{"compound": "Mn1 Ni7", "space_group": "R-3m", "method": "DFT-r2SCAN", "near-Fermi-level density of states (DOS, window half-width ≈ 0.4 eV) [states/eV per atom]": 1.058, "spin polarization near the Fermi level [%]": -63.75, "highest spin moment of any atom [Bohr magnetons]": 3.818}
{"compound": "ordered ScSbS0.5Te2.5", "system": "two-dimensional crystal", "method": "DFT-PBEsol", "remark": "doubtful", "electron affinity (EA) [eV]": 4.29}
{"compound": "ordered In0.25Al0.75As0.25Sb0.75", "space_group": "Pmm2", "method": "mTASK", "calculated Eg [eV]": 1.69}
{"compound": "Bi1 Pd2", "space_group": "Cmc21", "method": "r2SCAN+SOC", "V/N [Å³ per atom]": 19.1}
{"compound": "ordered In0.6Al0.4P0.8As0.2", "space_group": "R3m", "method": "SevenNet-0 (machine-learned potential)", "C44 [GPa]": 19.57, "Poisson's ratio (Hill)": 0.320, "empirically predicted hardness HV [GPa]": 3.723, "isotropic aggregate VP [km s⁻¹]": 4.815, "transverse sound velocity vt of the polycrystalline aggregate [km s⁻¹]": 2.476, "θD^el [K]": 283.6}
{"compound": "Ge2 Mn2 Yb1", "space_group": "I4/mmm", "system": "-1.6% isotropic strain within the (001) plane", "method": "DFT-PBEsol", "remark": "not the ground state; doubtful: two programs disagree under PBEsol", "near-Fermi-level density of states (DOS, window half-width ≈ 0.2 eV) [states/eV per atom]": 0.630}
{"compound": "ordered Zr1.5Ti0.5CSn", "space_group": "P3m1", "method": "PET-MAD-S 1.6 (machine-learned potential)", "V/N [Å³ per atom]": 17.3}
{"compound": "SrAg6As2", "space_group": "P4/mmm", "method": "DFT-HSE06", "remark": "doubtful: it includes the strain energy of another functional's geometry", "E_form [eV per atom]": -0.28}